Simulation summary

r2SCAN+U predicts that Cs₆Cr₂O₇ (cesium chromium oxide) (P2₁/c) has an electron density of states mass of 14 m_e, an effective density of conduction states at 300 K of 1.3e+21 per cm³, a distance to the next conduction band of its spin of 0.00 eV, a hole mass of 16 m_e, a hole density of states mass of 11 m_e and an effective density of valence states at 300 K of 9.5e+20 per cm³.